With r2SCAN ΔSCF on r2SCAN+rVV10 geometries, we obtain for a C atom (in C2H7HfO3; bonded to 3 H and O; one of 2 alike) of the adsorbed product of the step O-Hf(OMe)3* + H2O → O-Hf(OH)(OMe)2* + MeOH (earlier: Hf(OMe)4 monomer binds at O-H and loses OMe as MeOH) on (-111)-oriented monoclinic HfO2 after surface hydroxylation (2.3 × 10¹⁴ terminal and 2.3 × 10¹⁴ bridging OH groups/cm²) (θ = 0.76 nm⁻²) (remark: its lab check passed, but had no case like this; the product may have lower forms) a C 1s core-electron binding energy (CEBE) from the adsorbate-free substrate's vacuum level on a scale anchored to one measured line of 291.26 eV.

With DD-RSH-CAM, we obtain for substitutional barium on the silicon site (Ba(Si)) in orthorhombic Si2ON2 (No. 36) (remark: this charge state isn't settled) a dNN(Ba–O) at q = 0 of 2.25 Å, a magnitude of the Ba displacement from its lattice site for defect charge 0 of 2.39 Å, a dNN(Ba–O) at q = -1 of 2.28 Å, a magnitude of the Ba displacement from its lattice site for defect charge -1 of 2.20 Å, a dNN(Ba–O) at q = -2 of 2.29 Å and a magnitude of the Ba displacement from its lattice site for defect charge -2 of 1.59 Å.

With HSE06 ΔSCF on r2SCAN+rVV10 geometries, we obtain for a surface Al atom (bonded to 4 O; 3.1 Å below the adsorbate-free surface's top heavy atom) beside reacted Mo(NMe2)4 (turned into C8H25MoN4 (with H from the slab, on O)) on amorphous Al2O3 surface with OH at an areal density of 7.2 nm⁻² (θ = 0.90 nm⁻²) (remark: its lab check passed, but had no case like this; one small patch, and a learned potential made the glass; the surface is metastable, as it has a lower form; its calibration, in a metal, may not carry over; other products may be lower) an Al 2p3/2 core-electron binding energy (CEBE) from the adsorbate-free substrate's vacuum level on a scale anchored to one measured line of 79.43 eV.

With CCSD(T)//PBE0-D3(BJ), we obtain for the gas-phase reaction Al(C2H5)2(hfac) → Al(CF2C(O)CHC(CF3)O)(C2H5) + CH3CH2F (hfac: hexafluoroacetylacetonate) (remark: not checked against measurements) a ΔH_rxn at 298 K of 102.1 kJ mol⁻¹.

Calculations on the splitting of the silicon–hydrogen bond of Si(GeH3)3–H (a cluster mimicking SiGe) by HF dissolved in water (associative pathway, 3 additional explicit waters, etchant concentration 1 mol/L) with r2SCAN-D4/SMD//B3LYP-D4 (remark: this method missed its lab check) yield a ΔG‡ at 25 °C (maximum rise in G from the reactants or any prior minimum) of 81.5 kJ mol⁻¹ and a log10 of the per-bond transition state theory rate in s⁻¹ at 25 °C in 1 M etchant of -1.5.

Calculations on aqueous [GeF3]⁻ (trigonal pyramidal, singlet) with ωB97M-V/SMD//B3LYP-D4 with no outer waters yield a Ge-F bond order (Wiberg) of 0.57.

With transition-state theory on r2SCAN+rVV10, we obtain for tricarbonyl(1,3-cyclohexadiene)ruthenium adsorbed on a full inhibitor layer of butanethiol (bound by BuSH → C4H9S* + ½ H2; 5.7 per nm²), less one molecule per cell, on Ru(0001) (clean surface) (A = 1.57 nm², P = 10 Pa) (remark: not checked against measurements; with estimated vibrations) a log10 of the equilibrium fractional coverage by the intact molecule at 250 °C, ignoring reactions of -10.3.

With r2SCAN with spin–orbit coupling + Boltzmann transport with a constant mean free path, we obtain for orthorhombic TaRhP (No. 62) (structure optimized with r2SCAN, axes chosen so that c > a > b) (remark: the same calculation in r2SCAN missed its lab check) an apparent carrier conc. n_Hall at 295 K (from magnitude of avg. RH) of 1.89 ×10²² cm⁻³ and a 295 K Hall mobility per nm of MFP of 1.96 cm²/(V s).

With transition-state theory on rev-vdW-DF2//r2SCAN+rVV10, we obtain for the reaction Ru(C6H6)(chd) → Ru(C6H6)* + chd* (Ru(C6H6)(chd) = (benzene)(1,3-cyclohexadiene)ruthenium) on Mo(110) (clean surface) (A = 1.12 nm², P = 10 Pa) (remark: this method missed its lab check on sticking probabilities; crowded by its periodic images; from a constrained structure, not a true saddle; the adsorbed molecule has a nearly broken bond; with estimated vibrations) an Ea(from adsorbed state, 250 °C) in the Arrhenius rate law of 0.87 eV, a lg(k/s⁻¹) for the reaction starting from the adsorbed state, 250 °C of 4.6 and a log₁₀ of the forward reaction rate per surface site (s⁻¹) at 250 °C, back reaction ignored of 4.0.

With r2SCAN, we obtain for rhombohedral Y2Zn17 (No. 166) (geometry optimized at the r²SCAN level) a ρλ along the a axis at constant λ of 19.9 ×10⁻¹⁶ Ω m², a product of bulk resistivity and electron mean free path for current along c, with constant mean free path of 18.9 ×10⁻¹⁶ Ω m² and a ρ×λ figure of merit (constant mean free path, from the isotropic average of the conductivity tensor) of 19.6 ×10⁻¹⁶ Ω m².

Calculations on potassium in an interstitial position (K(i)) in low quartz (SiO2) (most stable configuration of each charge state) with HSE06 (remark: a doubtful state; depends on the cell's size; not checked against measurements) yield a ΔEf (q = -1, EF = E_VBM) at a hydrostatic volume change ΔV/V0 = -1.5% of 179 meV, a ΔEf (q = -1, EF = E_VBM) at a hydrostatic volume change ΔV/V0 = +1.5% of -171 meV, a strain-induced shift in formation energy under -2% in-plane biaxial strain on (001), q = -1, EF = E_VBM of 525 meV, a strain-induced shift in formation energy for the lowest-energy defect orientation, uniaxial stress along [100], -1% strain, q = -1, EF = E_VBM of 68 meV and a strain-induced shift in formation energy for the lowest-energy defect orientation, uniaxial stress along [100], +1% strain, q = -1, EF = E_VBM of -184 meV.

Calculations on O2/IrAl(110) with mixed Al/Ir termination with rev-vdW-DF2 (remark: this method missed its lab check on binding energies; some starts fell apart, so it may be short-lived) yield a ΔG_ads (harmonic approximation, 200 °C, 10 Pa) of -0.09 eV, a ΔG_ads (harmonic approximation, 300 °C, 10 Pa) of 0.16 eV and a ΔG_ads (harmonic approximation, 400 °C, 10 Pa) of 0.40 eV.

With optB88-vdW//r2SCAN+rVV10, we obtain for the reaction RuO4 → RuO4* (in which the surface's Si-N bond parts) at a full inhibitor layer of butylamine (bound by BuNH2 → C4H11N*; 1.7 per nm²), less one molecule per cell, on amorphous Si3N4 with 4.3 NH2 and 4.3 NH per nm² (1.16 nm² cell) (remark: not checked against measurements; a lower path may exist; from a constrained structure, not a true saddle; its edge-sharing tetrahedra may be unusually reactive; one patch of a glass that a learned potential made; the slab has a lower form) a transition-state energy referenced to the reactants at infinite separation of 1.55 eV and a change in transition-state energy due to the inhibitor (inhibited − uninhibited, most favorable site on each) of 1.36 eV.

Calculations on an In atom (bonded to 5 O; 3.41 Å from the defect) at an O vacancy (charge +2; the missing O was bonded to 1 In and 2 Ga; nearest metals Ga at 2.4 Å, Zn at 2.7 Å, Ga at 2.7 Å, In at 2.8 Å and Zn at 2.8 Å) in melt-quenched amorphous InGaZnO4 (quench rate 3 K/ps) with LAK on r2SCAN geometries (remark: such values missed their lab check, which had only other elements; a learned potential made the glass) yield a C_Q(¹¹⁵In) of 107 MHz.

With CCSD(T)//ωB97X-D3(BJ), we obtain for the vapor-phase elimination of atomic F from ClOF to give ClO (remark: not checked against measurements) a bond dissociation energy at 0 K of 1.54 eV.

Calculations on the complex formed by tin on a lattice site and germanium on a lattice site (Sn(Si)–Ge(Si)) in diamond cubic Si (No. 227) (charge 0, atom: Ge with 3 Si at 2.38 Å and 1 Sn at 2.57 Å, part of the defect) with HSE06 ΔSCF on r2SCAN geometries (remark: such values missed their lab check; one k-point can split like atoms by about 0.3 eV) yield a ΔEB(Ge 2p) relative to Ge_Si (q = 0) of -0.11 eV.